First-principles data

| crystal | space group | case | functional | remark | result |
|---|---|---|---|---|---|
| hydroxylated α-cristobalite SiO<sub>2</sub>(101) (single silanols, 4.9 OH/nm²) | - | surface O atom (bonded to H and Si, and to Sn of the adsorbate; 0.3 Å below the adsorbate-free surface's top heavy atom; one of 2 alike) beside intact adsorbed SnF4, adsorbed at a surface density of 0.61 × 10¹⁴ per cm² | HSE06 ΔSCF on r2SCAN+rVV10 geometries | its lab check passed, but had no case like this | O 1s core ionization energy (relative to the vacuum level of the surface with no adsorbate, calibrated using one experimental peak) 539.73 eV; O 1s core-level shift with respect to the substrate line 1.78 eV |
| reaction Ir(EtCp)(cod)* → Ir(cyclo[C(CHCH3)CHCHCHCH])(cod)* + H* on Al/Ir-terminated IrAl(110) | - | cod: 1,5-cyclooctadiene | r2SCAN+rVV10//rev-vdW-DF2 | the same calculation in rev-vdW-DF2 missed its lab check | activation energy from the adsorbed reactant 0.60 eV; saddle-point energy with respect to the gaseous reactant -0.55 eV |
| HCl on AlN(10-10) with full NH<sub>2</sub> coverage of the top Al atoms and full H coverage of the top N atoms (one per atom) | - | coverage 1.08 per nm², reacted: split into Cl (unbound) and H (on N), 1 Cl-H bond opened | RPBE-D3//r2SCAN+rVV10 | not checked against measurements; other products may be lower | ΔE<sub>ads</sub>, reactive, from the gas phase (exothermic < 0) -1.46 eV |
| Hf<sub>0.5</sub>Zr<sub>0.5</sub>O<sub>2</sub> in the polar orthorhombic Pca2_1 phase | - | (001) thin film, -1% epitaxial strain, one Hf<sub>16</sub>Zr<sub>16</sub>O<sub>64</sub> SQS supercell, lowest unconstrained path found for ferroelectric switching of 32 f.u. | r2SCAN+rVV10 | - | saddle-point volume per cation site 33.10 Å^3; theoretical band gap E<sub>g</sub> (at the transition state) 4.67 eV |
| the second intermediate in the aqueous cleavage of the Zr-O bond of Zr(OH)3-OZr(OH)3 (a cluster model of ZrO2) by H2SO4 | - | 3 further explicit waters, etchant at 1 mol/L, its parts already together, a path on which the metal first binds the new group; at this point: with the bond whole and a new group other than water on the metal | ωB97M-V/SMD//B3LYP-D4 | - | Zr-O WBO (bond to leaving group) 0.18; intrinsic atomic orbital partial charge on the central zirconium atom 1.73 e; IAO partial charge of the leaving oxygen atom -0.68 e |
| gas-phase dissociative ionization e⁻ + ZrCl4(OMe2) → ZrCl3(OMe2)⁺ + Cl + 2 e⁻ | - | - | PBE0-D3(BJ)//ωB97X-D3(BJ) | not checked against measurements | minimum energy thermochemically required for the reaction at 0 K 10.61 eV |
| single gas-phase pair of neutral Na and Al atoms | - | most stable electronic state found, E = 0 for the dissociated atoms | scalar-relativistic Hartree-Fock | not checked against measurements | V(r = 2.4 Å) 0.443 eV; V(r = 2.6 Å) 0.077 eV |
| an O vacancy in amorphous In-Ga-Zn oxide (In:Ga:Zn = 4:1:1) | - | mean over 6 sites with 4 In around the O site, Fermi level at the conduction band minimum, against ½O2 | HSE06 | a learned potential made the glass; not checked against measurements; some of its traps are shallow in r2SCAN, and may ionise in a larger cell | E<sub>f</sub> (q = 0) 3.36 eV |
| amorphous InGaZnO<sub>4</sub> with a low mass density of 5.53 g cm⁻³ | - | O atom (bonded to 1 In, 1 Ga and 1 Zn; 2.95 Å from the defect) at interstitial H (charge -1; as H on metal; nearest metals Ga at 1.6 Å, In at 2.5 Å, In at 2.5 Å, Zn at 2.6 Å and Ga at 2.6 Å) | LAK on r2SCAN geometries | such values missed their lab check; a learned potential made the glass; usually not the lowest form at this charge | ¹⁷O quadrupole coupling constant (C_Q) 5.55 MHz |
| MoO<sub>2</sub>(NH<sub>3</sub>)* → MoO<sub>2</sub>* + NH<sub>3</sub>* on the Mo/N-terminated β-Mo<sub>2</sub>N(001) surface | - | - | RPBE//rev-vdW-DF2 | - | activation energy from the adsorbed reactant 0.67 eV |
| decomposition of adsorbed SiIN(C(CH<sub>3</sub>)(NCH(CH<sub>3</sub>)<sub>2</sub>))(CH(CH<sub>3</sub>)<sub>2</sub>) to adsorbed N,N'-diisopropylacetamidinate and adsorbed SiI on the silicon-terminated (111) surface of NiSi<sub>2</sub> | - | iPr-amd: N,N'-diisopropylacetamidinate | RPBE//rev-vdW-DF2 | the surface itself rearranges; a lower path, on which other bonds change too, may exist | activation energy from the adsorbed reactant 0.93 eV |
| short-circuited CoSi<sub>2</sub>/o-Hf<sub>0.5</sub>Zr<sub>0.5</sub>O<sub>2</sub>/CoSi<sub>2</sub> heterostructure (polar Pca2_1 phase, Si-terminated electrodes, all layers (001)-oriented) | - | 8 cation planes thick, ordered alloy, fluorite-type CoSi2 strained to fit the film, abrupt single-domain model, polarization counted from cubic fluorite, with 1 O removed for each outermost cation at its top interface, at the top electrode | r2SCAN+rVV10 | this method missed its lab check; the electrode is strained by up to 5.1%; includes any change in the interface's bonding | Δφ<sub>Bn</sub> on switching P from pointing toward the electrode to pointing away from it 1.13 eV; Φ<sub>n</sub>(P away from electrode) − Φ<sub>n</sub>(P toward electrode), scaled to a thick film 1.27 eV; effective interfacial screening length 0.102 angstrom |
| amorphous oxide with a metal composition of In:Ga:Zn = 1:3:6 | - | Ga atom (bonded to 4 O; 3.99 Å from the defect) at interstitial H (charge -1; as H on metal; nearest metals Ga at 1.6 Å, In at 2.4 Å, Zn at 2.9 Å, Ga at 2.9 Å and Ga at 3.0 Å) | LAK on r2SCAN geometries | such values missed their lab check; a learned potential made the glass; usually not the lowest form at this charge | gallium-71 quadrupolar coupling C_Q 10.2 MHz |
| gas-phase reaction B(vinyl)Cl2 → BHCl2 + C2H2 | - | - | ωB97M-V//PBE0-D3(BJ) | not checked against measurements | heat of reaction at 298 K (ΔH, negative if exothermic) 204.3 kJ/mol; Gibbs free energy change of the reaction at 298 K and 1 bar 162 kJ/mol; Gibbs free energy change of the reaction at 500 K and 1 bar 133 kJ/mol; Gibbs free energy change of the reaction at 700 K and 1 bar 103 kJ/mol |
| borophosphosilicate glass with three B and two P to 14 Si (modelled as Si28B6P4O75) | - | reaction P=O + HF → P(F)-OH of one molecule with one P=O bond, at one 1.45 Å bond picked as typical, with the attacked P bonded to O at 1.45, O at 1.57, O at 1.57 and O at 1.58 Å, and the double bond's O to P at 1.45 Å, the 2nd of 2 such | PBE0-D3(BJ) on r2SCAN+rVV10 geometries | the glass is a bond-switching model | theoretical electronic gap of the cell at k = 0 before the gas molecule enters 7.78 eV; theoretical supercell band gap at Γ with the unreacted molecule nearby 7.96 eV; theoretical supercell bandgap at the Γ point in the transition state 7.86 eV; theoretical Γ-point band gap of the product supercell 7.84 eV |
| a parallel bilayer of SnS2 on GaSe in AbbA AbC stacking | - | sites lettered from the bottom, anions in capitals, strained to a common lattice | optB86b-vdW | not checked against measurements | electrostatic potential of the top vacuum region relative to the bottom one -48.1 mV |
| Si<sub>4</sub>O<sub>5</sub>N<sub>2</sub> with an amorphous structure | - | reaction Si-O + HF → Si-F + H-O of one molecule with one Si-O bond, single site chosen for a low-energy transition state: bond length 1.64 Å, Si under attack with 3 O and 1 N neighbors, departing O with 2 Si neighbors and a bond angle of 125° | rev-vdW-DF2 on r2SCAN+rVV10 geometries | the same calculation in r2SCAN+rVV10 missed its lab check on reaction energies; a learned potential made the glass; the attacked bond doesn't fully break | overall reaction energy from the free gas molecule and guest-free glass to the product (negative if downhill) -0.42 eV |
| COOH* → COH* + O* on Co(0001) | - | - | rev-vdW-DF2 | - | O–C distance in the transition state, breaking bond 1.75 angstrom; ν<sub>imag</sub> of the transition state (magnitude, slab frozen) 508 cm-1; q<sub>Bader</sub>(ads) at the TS -0.93 e; ΔZPE‡ (forward) -0.08 eV |
| TiO<sub>2</sub> in the rutile structure with Y on 2 of the Ti sites and 1 O site left vacant in 8 formula units | - | most stable configuration found, (110)-oriented film coherently strained on RuO<sub>2</sub>, Cm symmetry, ideal rutile axes with a ≤ b | PBEsol | the same calculation in r2SCAN+rVV10 missed its lab check; the rutile cell is partly reconstructed; for one orientation of the dopants; the cell is polar, so this may be a frozen ferroelectric's response; r2SCAN+rVV10 missed a lab check of how strain shifts anatase's soft mode; undoped rutile TiO2 comes out much too soft | soft-mode frequency along the a axis 242 cm-1; soft-mode frequency along the b axis 136 cm-1; soft-mode wavenumber along c 80 cm-1; proportion of the ionic dielectric response along a arising from the soft phonon 0.26; proportion of the ionic dielectric response along b arising from the soft phonon 0.18; Δε<sub>soft</sub>/ε<sub>ion</sub> along c 0.16 |
| TiO<sub>2</sub> in the rutile structure with Al on 2 of the Ti sites and 1 O site left vacant in 8 formula units | - | (001) film, biaxial strain ε = +1%, minimum-energy configuration among those sampled, Cm space group, ideal rutile coordinates with a ≤ b | LDA | not checked against measurements | lattice parameter a 4.549 angstrom; b 4.549 angstrom; lattice parameter c 2.909 angstrom; formula unit volume V<sub>fu</sub> 30.09 Å^3; maximum deviation of the cell angles from 90° 1.7 degrees |
| single Ca adatom on freestanding single-layer h-BN with an N-centred tetravacancy (central N and its three neighbours removed) | - | - | RPBE on r2SCAN+rVV10 geometries | the same calculation in r2SCAN+rVV10 missed its lab check | E<sub>b</sub> at the lowest-energy site, relative to the free atom (positive = bound) 7.06 eV; energy change from an adatom on the pristine sheet to the most stable site -7.16 eV |
| Rh2Si-terminated MnP-type RhSi(101) / 7.7 Cl atoms per nm² / Rh2Si-terminated MnP-type RhSi(101) junction | - | layers from bottom to top, close-packed rows in parallel, the two leads related by a twin | LAK + Landauer transport | the same calculation in r2SCAN missed its lab check on sharp joins of pure metals; an idealized interface; sensitive to the cell, as the crystal has few channels | specific resistance 14.8 fΩ m²; mean reflection coefficient for electrons 72.5 %; ballistic Landauer conductance per unit area 0.04914 ×10¹⁵ S/m² |
| monoclinic ZrO2 | P21/c | Al on Zr's site, charge -1, no free-carrier scattering, 1e20 defects/cm³ | r2SCAN + T-matrix and Boltzmann transport | this method missed its lab check on dopants that give free carriers; the host's anharmonic force constants fit less well than usual | mean phonon-defect scattering rate τ⁻¹ at 1.5 THz from the mass perturbation V<sub>M</sub> alone 0.23 ns⁻¹; mean phonon-defect scattering rate τ⁻¹ at 2 THz from the mass perturbation V<sub>M</sub> alone 0.70 ns⁻¹; mean phonon-defect scattering rate τ⁻¹ at 3 THz from the mass perturbation V<sub>M</sub> alone 3.9 ns⁻¹; mean phonon-defect scattering rate τ⁻¹ at 4 THz from the mass perturbation V<sub>M</sub> alone 12 ns⁻¹; mean phonon-defect scattering rate τ⁻¹ at 6 THz from the mass perturbation V<sub>M</sub> alone 53 ns⁻¹; mean phonon-defect scattering rate τ⁻¹ at 8 THz from the mass perturbation V<sub>M</sub> alone 51 ns⁻¹ |
| equilibrium [AuI(H<sub>2</sub>O)](aq) + I⁻(aq) ⇌ [AuI<sub>2</sub>]⁻(aq) + H<sub>2</sub>O | - | - | PBE0-D3(BJ)/SMD//B3LYP-D4 with no outer waters | the same calculation in ωB97M-V/SMD missed its lab check; the method's mean absolute error on like measurements is 8.8 log units | lg K for complex formation at 25 °C 15.5 |